Calculated properties

Q: What does HSE06+SOC give for p-type conduction in triclinic Te$_{2}$O$_{3}$F$_{2}$ [P$\bar{1}$, no. 2]?
A: The Seebeck coefficient at 900 K (doping 1e+18 per cm³) is 788 μV/K, the Seebeck coefficient at 900 K (doping 1e+19 per cm³) is 589 μV/K, the Seebeck coefficient at 900 K (doping 1e+20 per cm³) is 391 μV/K and the Seebeck coefficient at 900 K (doping 1e+21 per cm³) is 191 μV/K.

Q: What does r²SCAN+SOC give for electrons in scheelite-type HfSiO4 [I41/a] (remark: The electrons are so heavy that they may hop rather than move in bands, which the calculation assumes)?
A: The Seebeck coefficient at 900 K (doping 1e+18 per cm³) is -875 μV/K, the Seebeck coefficient at 900 K (doping 1e+19 per cm³) is -676 μV/K, the Seebeck coefficient at 900 K (doping 1e+20 per cm³) is -478 μV/K and the Seebeck coefficient at 900 K (doping 1e+21 per cm³) is -280 μV/K.

Q: What does r²SCAN+SOC give for p-type conduction in orthorhombic HgCdOSe [Pca2$_{1}$, no. 29] (remark: The undoped crystal's own electrons and holes change the coefficient by 10 μV/K or more up to 10²⁰ per cm³ at 300 K, up to 10²¹ at 600 K and up to 10²¹ at 900 K, and the second set's often at heavier doping and lower temperature too. Those values, of which some even have their sign reversed, hang on the overlap, and on giving electrons and holes the same relaxation time. r2SCAN can close a real gap. HSE06 gives these bands a gap of 0.16 eV)?
A: The Seebeck coefficient at 900 K (doping 1e+18 per cm³) is -58 μV/K, the Seebeck coefficient at 900 K (doping 1e+19 per cm³) is -54 μV/K, the Seebeck coefficient at 900 K (doping 1e+20 per cm³) is 2 μV/K and the Seebeck coefficient at 900 K (doping 1e+21 per cm³) is 146 μV/K.

Task: estimate the r²SCAN+SOC result for conduction-band electrons in orthorhombic ScNbIr₂Sb₂ [Pmn2₁, #31] (remark: The undoped crystal's own electrons and holes change the coefficient by 10 μV/K or more up to 10¹⁸ per cm³ at 600 K and up to 10¹⁹ at 900 K, and the second set's often at heavier doping and lower temperature too. Those values hang on the gap, and on giving electrons and holes the same relaxation time. HSE06 gives these bands a gap of 0.94 eV).
Answer: Seebeck coefficient at 900 K (doping 1e+18 per cm³) -105 μV/K, Seebeck coefficient at 900 K (doping 1e+19 per cm³) -318 μV/K, Seebeck coefficient at 900 K (doping 1e+20 per cm³) -255 μV/K and Seebeck coefficient at 900 K (doping 1e+21 per cm³) -90 μV/K

Task: estimate the r²SCAN+SOC result for electrons in the conduction band of triclinic Ag$_{9}$BS$_{6}$ [P1, no. 1] (remark: The undoped crystal's own electrons and holes change the coefficient by 10 μV/K or more up to 10¹⁸ per cm³ at 900 K, and the second set's often at heavier doping and lower temperature too. Those values hang on the gap, and on giving electrons and holes the same relaxation time. r2SCAN usually makes a gap too narrow. HSE06 gives these bands a gap of 1.17 eV).
Answer: Seebeck coefficient at 900 K (doping 1e+18 per cm³) -309 μV/K, Seebeck coefficient at 900 K (doping 1e+19 per cm³) -228 μV/K and Seebeck coefficient at 900 K (doping 1e+20 per cm³) -88 μV/K

Q: What does r²SCAN+SOC give for p-type conduction in orthorhombic LiZnPO$_{4}$·H$_{2}$O [Pna2$_{1}$, no. 33] (remark: The holes are so heavy that they may hop rather than move in bands, which the calculation assumes)?
A: The Seebeck coefficient at 900 K (doping 1e+18 per cm³) is 841 μV/K, the Seebeck coefficient at 900 K (doping 1e+19 per cm³) is 642 μV/K, the Seebeck coefficient at 900 K (doping 1e+20 per cm³) is 444 μV/K and the Seebeck coefficient at 900 K (doping 1e+21 per cm³) is 245 μV/K.

Q: What does r²SCAN+SOC give for electrons in AuCl [I41/amd]?
A: The Seebeck coefficient at 900 K (doping 1e+18 per cm³) is -429 μV/K, the Seebeck coefficient at 900 K (doping 1e+19 per cm³) is -241 μV/K and the Seebeck coefficient at 900 K (doping 1e+20 per cm³) is -116 μV/K.

Task: estimate the HSE06+SOC result for electrons in the conduction band of protoenstatite (MgSiO$_{3}$).
Answer: Seebeck coefficient at 900 K (doping 1e+18 per cm³) -531 μV/K, Seebeck coefficient at 900 K (doping 1e+19 per cm³) -334 μV/K and Seebeck coefficient at 900 K (doping 1e+20 per cm³) -153 μV/K

Task: estimate the HSE06+SOC result for electrons in Ba2MgB6O12 [R-3].
Answer: Seebeck coefficient at 900 K (doping 1e+18 per cm³) -571 μV/K, Seebeck coefficient at 900 K (doping 1e+19 per cm³) -374 μV/K, Seebeck coefficient at 900 K (doping 1e+20 per cm³) -192 μV/K and Seebeck coefficient at 900 K (doping 1e+21 per cm³) -93 μV/K

Q: What does HSE06+SOC give for holes in Ca5Te4S [Immm]?
A: The Seebeck coefficient at 900 K (doping 1e+18 per cm³) is 560 μV/K, the Seebeck coefficient at 900 K (doping 1e+19 per cm³) is 365 μV/K, the Seebeck coefficient at 900 K (doping 1e+20 per cm³) is 189 μV/K and the Seebeck coefficient at 900 K (doping 1e+21 per cm³) is 66 μV/K.

Task: estimate the HSE06+SOC result for electrons in MgGeP2 [P-4m2].
Answer: Seebeck coefficient at 900 K (doping 1e+18 per cm³) -512 μV/K, Seebeck coefficient at 900 K (doping 1e+19 per cm³) -343 μV/K and Seebeck coefficient at 900 K (doping 1e+20 per cm³) -168 μV/K

Task: estimate the HSE06+SOC result for p-type conduction in monoclinic La$_{2}$MgPtO$_{6}$ (lanthanum magnesium platinum oxide) [P2$_{1}$/c, no. 14].
Answer: Seebeck coefficient at 900 K (doping 1e+18 per cm³) 760 μV/K, Seebeck coefficient at 900 K (doping 1e+19 per cm³) 562 μV/K, Seebeck coefficient at 900 K (doping 1e+20 per cm³) 365 μV/K and Seebeck coefficient at 900 K (doping 1e+21 per cm³) 175 μV/K

Task: estimate the r²SCAN+SOC result for electrons in the conduction band of monoclinic RbLiMoO$_{4}$ (rubidium lithium molybdenum oxide) [Cc, no. 9] (remark: The electrons are so heavy that they may hop rather than move in bands, which the calculation assumes).
Answer: Seebeck coefficient at 900 K (doping 1e+18 per cm³) -842 μV/K, Seebeck coefficient at 900 K (doping 1e+19 per cm³) -644 μV/K, Seebeck coefficient at 900 K (doping 1e+20 per cm³) -445 μV/K and Seebeck coefficient at 900 K (doping 1e+21 per cm³) -246 μV/K

Q: What does HSE06+SOC give for electrons in MgCd2ZnSe4 [I-4]?
A: The Seebeck coefficient at 900 K (doping 1e+18 per cm³) is -398 μV/K, the Seebeck coefficient at 900 K (doping 1e+19 per cm³) is -209 μV/K and the Seebeck coefficient at 900 K (doping 1e+20 per cm³) is -72 μV/K.

Task: estimate the r²SCAN+SOC result for electrons in the conduction band of trigonal BaSnTeO$_{6}$ [P$\bar{3}$1c, no. 163].
Answer: Seebeck coefficient at 900 K (doping 1e+18 per cm³) -543 μV/K, Seebeck coefficient at 900 K (doping 1e+19 per cm³) -347 μV/K and Seebeck coefficient at 900 K (doping 1e+20 per cm³) -165 μV/K

Q: What does r²SCAN+SOC give for p-type conduction in tetragonal Rb$_{2}$NaHoF$_{6}$ (rubidium sodium holmium fluoride) [I4/m, no. 87] (remark: The holes are so heavy that they may hop rather than move in bands, which the calculation assumes)?
A: The Seebeck coefficient at 900 K (doping 1e+18 per cm³) is 924 μV/K, the Seebeck coefficient at 900 K (doping 1e+19 per cm³) is 726 μV/K, the Seebeck coefficient at 900 K (doping 1e+20 per cm³) is 527 μV/K and the Seebeck coefficient at 900 K (doping 1e+21 per cm³) is 329 μV/K.

Task: estimate the r²SCAN+SOC result for p-type conduction in orthorhombic PbVO$_{3}$Cl [Pnma, no. 62].
Answer: Seebeck coefficient at 900 K (doping 1e+18 per cm³) 822 μV/K, Seebeck coefficient at 900 K (doping 1e+19 per cm³) 623 μV/K, Seebeck coefficient at 900 K (doping 1e+20 per cm³) 425 μV/K and Seebeck coefficient at 900 K (doping 1e+21 per cm³) 227 μV/K

Task: estimate the HSE06+SOC result for electrons in SiP2O7 [P63/m].
Answer: Seebeck coefficient at 900 K (doping 1e+18 per cm³) -553 μV/K, Seebeck coefficient at 900 K (doping 1e+19 per cm³) -356 μV/K and Seebeck coefficient at 900 K (doping 1e+20 per cm³) -172 μV/K

Q: What does HSE06+SOC give for p-type conduction in cubic La$_{3}$YO$_{6}$ (lanthanum yttrium oxide) [Ia$\bar{3}$, no. 206]?
A: The Seebeck coefficient at 900 K (doping 1e+18 per cm³) is 764 μV/K, the Seebeck coefficient at 900 K (doping 1e+19 per cm³) is 565 μV/K, the Seebeck coefficient at 900 K (doping 1e+20 per cm³) is 369 μV/K and the Seebeck coefficient at 900 K (doping 1e+21 per cm³) is 186 μV/K.

Q: What does HSE06+SOC give for electrons in the conduction band of monoclinic SnGe$_{2}$F$_{6}$ [C2/c, no. 15]?
A: The Seebeck coefficient at 900 K (doping 1e+18 per cm³) is -706 μV/K, the Seebeck coefficient at 900 K (doping 1e+19 per cm³) is -508 μV/K, the Seebeck coefficient at 900 K (doping 1e+20 per cm³) is -312 μV/K and the Seebeck coefficient at 900 K (doping 1e+21 per cm³) is -132 μV/K.

Q: What does r²SCAN+SOC give for electrons in the conduction band of orthorhombic ZrPdGe (zirconium palladium germanide) [Pnma, no. 62] (remark: The undoped crystal's own electrons and holes change the coefficient by 10 μV/K or more up to 10²⁰ per cm³ at 300 K, up to 10²¹ at 600 K and up to 10²¹ at 900 K, and the second set's often at heavier doping and lower temperature too. Those values hang on the overlap, and on giving electrons and holes the same relaxation time. HSE06 gives these bands no gap)?
A: The Seebeck coefficient at 900 K (doping 1e+18 per cm³) is -23 μV/K, the Seebeck coefficient at 900 K (doping 1e+19 per cm³) is -25 μV/K, the Seebeck coefficient at 900 K (doping 1e+20 per cm³) is -35 μV/K and the Seebeck coefficient at 900 K (doping 1e+21 per cm³) is -87 μV/K.

Q: What does HSE06+SOC give for electrons in the conduction band of monoclinic Ba$_{3}$Zn$_{2}$As$_{4}$ (barium zinc arsenide) [C2/m, no. 12]?
A: The Seebeck coefficient at 900 K (doping 1e+18 per cm³) is -13 μV/K, the Seebeck coefficient at 900 K (doping 1e+19 per cm³) is -18 μV/K and the Seebeck coefficient at 900 K (doping 1e+20 per cm³) is -58 μV/K.

Q: What does r²SCAN+SOC give for p-type conduction in triclinic Bi$_{3}$O$_{5}$ (bismuth oxide) [P$\bar{1}$, no. 2] (remark: The undoped crystal's own electrons and holes change the coefficient by 10 μV/K or more up to 10¹⁸ per cm³ at 900 K, and the second set's often at heavier doping and lower temperature too. Those values hang on the gap, and on giving electrons and holes the same relaxation time. r2SCAN usually makes a gap too narrow. HSE06 gives these bands a gap of 2.10 eV)?
A: The Seebeck coefficient at 900 K (doping 1e+18 per cm³) is 729 μV/K, the Seebeck coefficient at 900 K (doping 1e+19 per cm³) is 558 μV/K, the Seebeck coefficient at 900 K (doping 1e+20 per cm³) is 359 μV/K and the Seebeck coefficient at 900 K (doping 1e+21 per cm³) is 157 μV/K.

Q: What does HSE06+SOC give for holes in cubic HfO2 [Fm-3m]?
A: The Seebeck coefficient at 900 K (doping 1e+18 per cm³) is 769 μV/K, the Seebeck coefficient at 900 K (doping 1e+19 per cm³) is 571 μV/K, the Seebeck coefficient at 900 K (doping 1e+20 per cm³) is 374 μV/K and the Seebeck coefficient at 900 K (doping 1e+21 per cm³) is 187 μV/K.

Task: estimate the r²SCAN+SOC result for electrons in the conduction band of orthorhombic Ge$_{5}$Te$_{4}$S [Imm2, no. 44] (remark: The undoped crystal's own electrons and holes change the coefficient by 10 μV/K or more up to 10¹⁹ per cm³ at 600 K and up to 10²⁰ at 900 K, and the second set's often at heavier doping and lower temperature too. Those values, of which some even have their sign reversed, hang on the gap, and on giving electrons and holes the same relaxation time. r2SCAN usually makes a gap too narrow. HSE06 gives these bands a gap of 0.47 eV).
Answer: Seebeck coefficient at 900 K (doping 1e+18 per cm³) 91 μV/K, Seebeck coefficient at 900 K (doping 1e+19 per cm³) -14 μV/K, Seebeck coefficient at 900 K (doping 1e+20 per cm³) -274 μV/K and Seebeck coefficient at 900 K (doping 1e+21 per cm³) -154 μV/K

Task: estimate the HSE06+SOC result for electrons in the conduction band of rhombohedral YAg$_{3}$Te$_{3}$ (yttrium silver telluride) [R$\bar{3}$, no. 148].
Answer: Seebeck coefficient at 900 K (doping 1e+18 per cm³) -721 μV/K, Seebeck coefficient at 900 K (doping 1e+19 per cm³) -524 μV/K, Seebeck coefficient at 900 K (doping 1e+20 per cm³) -329 μV/K and Seebeck coefficient at 900 K (doping 1e+21 per cm³) -147 μV/K

Q: What does r²SCAN+SOC give for electrons in BaAg2Hg2O4 [P4/nbm]?
A: The Seebeck coefficient at 900 K (doping 1e+18 per cm³) is -499 μV/K, the Seebeck coefficient at 900 K (doping 1e+19 per cm³) is -304 μV/K and the Seebeck coefficient at 900 K (doping 1e+20 per cm³) is -137 μV/K.

Task: estimate the r²SCAN+SOC result for electrons in the conduction band of monoclinic Ag$_{2}$SiF$_{6}$ [C2/m, no. 12].
Answer: Seebeck coefficient at 900 K (doping 1e+18 per cm³) -562 μV/K, Seebeck coefficient at 900 K (doping 1e+19 per cm³) -365 μV/K and Seebeck coefficient at 900 K (doping 1e+20 per cm³) -179 μV/K

Q: What does r²SCAN+SOC give for p-type conduction in orthorhombic Ce(SO$_{4}$)$_{2}$·4H$_{2}$O [Fddd, no. 70] (remark: The undoped crystal's own electrons and holes change the coefficient by 10 μV/K or more up to 10¹⁸ per cm³ at 900 K, and the second set's often at heavier doping and lower temperature too. Those values hang on the gap, and on giving electrons and holes the same relaxation time. r2SCAN usually makes a gap too narrow. HSE06 gives these bands a gap of 2.56 eV; The holes are so heavy that they may hop rather than move in bands, which the calculation assumes)?
A: The Seebeck coefficient at 900 K (doping 1e+18 per cm³) is 768 μV/K, the Seebeck coefficient at 900 K (doping 1e+19 per cm³) is 665 μV/K, the Seebeck coefficient at 900 K (doping 1e+20 per cm³) is 470 μV/K and the Seebeck coefficient at 900 K (doping 1e+21 per cm³) is 273 μV/K.

Task: estimate the r²SCAN+SOC result for p-type conduction in monoclinic YP$_{5}$ (yttrium phosphide) [P2$_{1}$/m, no. 11] (remark: The undoped crystal's own electrons and holes change the coefficient by 10 μV/K or more up to 10¹⁹ per cm³ at 600 K and up to 10²⁰ at 900 K, and the second set's often at heavier doping and lower temperature too. Those values, of which some even have their sign reversed, hang on the gap, and on giving electrons and holes the same relaxation time. r2SCAN usually makes a gap too narrow. HSE06 gives these bands a gap of 0.70 eV).
Answer: Seebeck coefficient at 900 K (doping 1e+18 per cm³) -109 μV/K, Seebeck coefficient at 900 K (doping 1e+19 per cm³) 10 μV/K, Seebeck coefficient at 900 K (doping 1e+20 per cm³) 247 μV/K and Seebeck coefficient at 900 K (doping 1e+21 per cm³) 124 μV/K

Task: estimate the HSE06+SOC result for p-type conduction in orthorhombic YWB$_{4}$ (yttrium tungsten boride) [Pbam, no. 55].
Answer: Seebeck coefficient at 900 K (doping 1e+18 per cm³) -39 μV/K, Seebeck coefficient at 900 K (doping 1e+19 per cm³) 55 μV/K, Seebeck coefficient at 900 K (doping 1e+20 per cm³) 245 μV/K and Seebeck coefficient at 900 K (doping 1e+21 per cm³) 111 μV/K

Task: estimate the r²SCAN+SOC result for electrons in SrY2S4 [Pnma].
Answer: Seebeck coefficient at 900 K (doping 1e+18 per cm³) -581 μV/K, Seebeck coefficient at 900 K (doping 1e+19 per cm³) -384 μV/K, Seebeck coefficient at 900 K (doping 1e+20 per cm³) -196 μV/K and Seebeck coefficient at 900 K (doping 1e+21 per cm³) -70 μV/K